Simulation summary

Mg substituting for Na in Na4TcO5 (space group I4) (1 in 12) was studied in BLYP (remark: doubtful: the cells may be in different spin or electronic states, so their differences needn't come from the stated change), where its DOS near E_F (about ±0.4 eV) equals 0.465 states/eV per atom.

Within rSCAN, the (11-20) surface plane of La1 Se1 Te1 Tl1 (space group R3m) (6.7 Å thick layer) is found to have a theoretical minimum direct band gap of 1.573 eV.

Within HSE06, Mg2 Sc1 Zn1 (space group F-43m) is found to have a DOS near E_F (about ±0.4 eV) of 0.350 states/eV per atom.

Within r2SCAN+SOC, Al1 Ru2 Sc3 (space group P4/mmm) is found to have a formation energy from the elements of -0.64 eV atom⁻¹.

Within r²SCAN, Si substituting for P in chalcopyrite ZnSnP2 (space group I-42d) (1 in 16) (remark: doubtful) is found to have a net spin magnetization integrated over the cell of 0.185 μ_B and a maximum local spin moment of 0.047 μ_B.

A Va_{Pd} (q = 0) center (next to 4 As) in As4 Ni1 Pd3 Zr3 (space group Pm) (relative to the pure elements, supercell of 33 atoms) was studied in HSE06 (remark: doubtful: it includes the strain energy of another functional's geometry), where its defect formation energy equals 1.31 eV.

Cd substituting for In in SrIr2In2 (space group I4/mmm) (1 in 10) was studied in optB88-vdW (remark: doubtful: it includes the strain energy of another functional's geometry), where its substitutional energy equals 0.41 eV.

Within EV93, the (100) surface of Hf2TaMoSi2 (space group Pmn21) (7.0 Å film) is found to have a DOS near E_F (about ±0.2 eV) of 0.648 states/eV per atom.